DFT results

When a 4-layer stack of H-MoTe2 in AbA BcB CbC BcB stacking (sites lettered from the bottom, anions in capitals) is calculated with r²SCAN+rVV10, the van der Waals gap between the facing atomic planes of layers 1 and 2 from the bottom is 3.569 Å, the van der Waals gap between the facing atomic planes of layers 2 and 3 from the bottom is 3.524 Å and the van der Waals gap between the facing atomic planes of layers 3 and 4 from the bottom is 3.529 Å.
We ran rev-vdW-DF2 on a 5-layer stack of WSe2 in AbA BcB CbC AcA CbC stacking (sites lettered from the bottom, anions in capitals) (remark: not checked against measurements) and found that its van der Waals gap between the facing atomic planes of layers 1 and 2 from the bottom is 3.185 Å, its van der Waals gap between the facing atomic planes of layers 2 and 3 from the bottom is 3.177 Å, its van der Waals gap between the facing atomic planes of layers 3 and 4 from the bottom is 3.187 Å and its van der Waals gap between the facing atomic planes of layers 4 and 5 from the bottom is 3.187 Å.
We ran optB86b-vdW on a 5-layer stack of MoS2 in AbA BcB AbA BaB CbC stacking (sites lettered from the bottom, anions in capitals) (remark: not checked against measurements) and found that its van der Waals gap between the facing atomic planes of layers 1 and 2 from the bottom is 3.037 Å, its van der Waals gap between the facing atomic planes of layers 2 and 3 from the bottom is 3.037 Å, its van der Waals gap between the facing atomic planes of layers 3 and 4 from the bottom is 3.059 Å and its van der Waals gap between the facing atomic planes of layers 4 and 5 from the bottom is 3.037 Å.
When a stack of α-In2Se3 (fourfold side down), α-In2Se3 (fourfold side up) and α-In2Se3 (fourfold side down) (bottom to top) in AbBcA CaBbC AbBcA stacking (sites lettered from the bottom, anions in capitals) is calculated with LDA (remark: not checked against measurements), the van der Waals gap between the facing atomic planes of layers 1 and 2 from the bottom is 2.882 Å and the van der Waals gap between the facing atomic planes of layers 2 and 3 from the bottom is 2.810 Å.
When a 4-layer stack of WS2 in AbA BcB CaC BcB stacking (sites lettered from the bottom, anions in capitals) is calculated with optB86b-vdW (remark: not checked against measurements), the van der Waals gap between the facing atomic planes of layers 1 and 2 from the bottom is 3.067 Å, the van der Waals gap between the facing atomic planes of layers 2 and 3 from the bottom is 3.064 Å and the van der Waals gap between the facing atomic planes of layers 3 and 4 from the bottom is 3.066 Å.
When a 4-layer stack of BN in Ab Bc Ca Bc stacking (sites lettered from the bottom, anions in capitals) is calculated with r²SCAN+rVV10, the van der Waals gap between the facing atomic planes of layers 1 and 2 from the bottom is 3.278 Å, the van der Waals gap between the facing atomic planes of layers 2 and 3 from the bottom is 3.266 Å and the van der Waals gap between the facing atomic planes of layers 3 and 4 from the bottom is 3.278 Å.
When a 5-layer MoSe2 slab with the stacking sequence AbA-CaC-AbA-CaC-AbA (sites lettered from the bottom, anions in capitals) is calculated with rev-vdW-DF2 (remark: not checked against measurements), the van der Waals gap between the facing atomic planes of layers 1 and 2 from the bottom is 3.155 Å, the van der Waals gap between the facing atomic planes of layers 2 and 3 from the bottom is 3.155 Å, the van der Waals gap between the facing atomic planes of layers 3 and 4 from the bottom is 3.155 Å and the van der Waals gap between the facing atomic planes of layers 4 and 5 from the bottom is 3.155 Å.
When a stack of α-In2Se3-type Ga2Se3 (fourfold side down), α-In2Se3-type Ga2Se3 (fourfold side up) and α-In2Se3-type Ga2Se3 (fourfold side down) (bottom to top) in AbBcA BcAaB AbBcA stacking (sites lettered from the bottom, anions in capitals) is calculated with LDA (remark: not checked against measurements), the van der Waals gap between the facing atomic planes of layers 1 and 2 from the bottom is 2.901 Å and the van der Waals gap between the facing atomic planes of layers 2 and 3 from the bottom is 3.141 Å.
We ran rev-vdW-DF2 on a MoS2(bottom)/WS2(middle)/MoS2(top) trilayer in AbA CaC AcA registry (sites lettered from the bottom, anions in capitals, strained to a common lattice) (remark: not checked against measurements) and found that its van der Waals gap between the facing atomic planes of layers 1 and 2 from the bottom is 3.034 Å and its van der Waals gap between the facing atomic planes of layers 2 and 3 from the bottom is 3.051 Å.
We ran rev-vdW-DF2 on a stack of MoSe2, MoSe2 and WSe2 (bottom to top) in AbA BcB CbC stacking (sites lettered from the bottom, anions in capitals, strained to a common lattice) (remark: not checked against measurements) and found that its van der Waals gap between the facing atomic planes of layers 1 and 2 from the bottom is 3.155 Å and its van der Waals gap between the facing atomic planes of layers 2 and 3 from the bottom is 3.169 Å.
When a 3-layer stack of MoSi2N4 in AbBcBbA CaAbAaC AbBcBbA stacking (sites lettered from the bottom, anions in capitals) is calculated with optB86b-vdW (remark: not checked against measurements), the van der Waals gap between the facing atomic planes of layers 1 and 2 from the bottom is 2.987 Å and the van der Waals gap between the facing atomic planes of layers 2 and 3 from the bottom is 2.987 Å.
When a stack of α-In2Se3-type In2S3 (fourfold side down), α-In2Se3-type In2S3 (fourfold side down) and α-In2Se3-type In2S3 (fourfold side up) (bottom to top) in AbBcA BaAcB AcBbA stacking (sites lettered from the bottom, anions in capitals) is calculated with LDA (remark: not checked against measurements; rough, as the gap is nearly or fully closed), the van der Waals gap between the facing atomic planes of layers 1 and 2 from the bottom is 2.803 Å and the van der Waals gap between the facing atomic planes of layers 2 and 3 from the bottom is 2.665 Å.
We ran optB86b-vdW on a 4-layer stack of GaS in AbbA BccB CaaC AbbA stacking (sites lettered from the bottom, anions in capitals) (remark: not checked against measurements) and found that its van der Waals gap between the facing atomic planes of layers 1 and 2 from the bottom is 3.116 Å, its van der Waals gap between the facing atomic planes of layers 2 and 3 from the bottom is 3.113 Å and its van der Waals gap between the facing atomic planes of layers 3 and 4 from the bottom is 3.115 Å.
We ran LDA on a 5-layer stack of InSe in AbbA BccB CaaC AbbA BccB stacking (sites lettered from the bottom, anions in capitals) (remark: not checked against measurements) and found that its van der Waals gap between the facing atomic planes of layers 1 and 2 from the bottom is 2.869 Å, its van der Waals gap between the facing atomic planes of layers 2 and 3 from the bottom is 2.869 Å, its van der Waals gap between the facing atomic planes of layers 3 and 4 from the bottom is 2.870 Å and its van der Waals gap between the facing atomic planes of layers 4 and 5 from the bottom is 2.869 Å.